Computed values

tetragonal VIr3 (space group I4/mmm), neutral vanadium-on-Ir antisite (site 1 of 2), supercell size: 32 atoms by DFT (r2SCAN) → DOS near EF (about ±0.4 eV) 0.737 states/eV per atom
fcc Cu, neutral single vacancy, 27-atom supercell, elemental reference states by DFT (PBE) (remark: doubtful: it includes the strain energy of another functional's geometry) → formation energy E_f 1.09 eV; vs experiment: Cu (Fm-3m): vacancy formation energy = 1.17 eV (formation entropy assumed 1.5k, dilatometry and X-ray diffraction)
marcasite FeS2, Sb atom occupying a S lattice site, site fraction 1/16 by DFT (PBE) → M_tot per cell 0.924 μ_B, largest local spin magnetic moment μ_spin 0.245 μ_B
BaMn2P2 (space group I4/mmm), (101) surface, 3.6 Å film by DFT (PBE) → workfunction 4.00 eV
monoclinic TaZrS4 (space group P2/m) by r2SCAN+rVV10 → DOS near EF (about ±0.2 eV) 0.328 states/eV per atom
hexagonal-diamond Ge (space group P63/mmc), (10-11) facet, 7.8 Å slab, dangling bonds saturated with H by DFT (LDA) → valence band maximum below the vacuum level 4.26 eV
1T-TiTe2 (space group P-3m1), P substituting for Te, 1 in 18 by PBE+D3(BJ) → substitution energy E_sub 0.63 eV
V2MnFe (space group P4/mmm), (110) surface, 6.0 Å film by DFT (PBEsol) (remark: doubtful) → DOS near EF (about ±0.2 eV) 0.979 states/eV per atom, spin polarization around the Fermi energy -30.28 %, largest local spin magnetic moment μ_spin 1.147 μ_B
orthorhombic ZrTiN2 (space group Pmmn), (010) facet, thickness t = 8.8 Å by DFT (PBEsol) → mean nearest-neighbor separation 2.108 Å, distance between the top and bottom atomic planes of the slab 6.728 Å, shortest interatomic distance d_min 2.019 Å
MgBe2As2 (space group P-3m1), (11-20) surface, 11.3 Å film by DFT (r2SCAN) → calculated smallest valence-to-conduction band gap at the same k-point 1.301 eV
monoclinic ZrSn2PtSe8 (space group P2/m) by PET-MAD-S 1.6+D3(BJ) (machine-learned potential) → cell volume per atom 25.2 A^3/atom
rhombohedral NaLiTaNbO6 (space group R3), neutral Li vacancy, supercell size: 40 atoms by DFT (PBEsol) → calculated largest Eg near the Fermi energy 4.162 eV, calculated E_LUMO − E_HOMO 0.000 eV
trigonal Zn2SSe (space group P3m1) by HSE06@PBE → calculated smallest valence-to-conduction band gap at the same k-point 2.412 eV
Sr2FeO3Cl (space group P4/nmm), (100) surface, 9.7 Å film by DFT (PBEsol) (remark: not the ground state) → workfunction 3.30 eV
trigonal MgZnSe2 (space group P3m1), neutral H interstitial, supercell size: 36 atoms by hybrid DFT (HSE06) → calculated E_LUMO − E_HOMO 1.570 eV, M_tot per cell 1 μ_B, largest local spin magnetic moment μ_spin 0.280 μ_B
orthorhombic CsBaI3 (space group Pnma), (001) facet, thickness t = 10.1 Å by DFT (PBEsol) → calculated smallest valence-to-conduction band gap at the same k-point 3.673 eV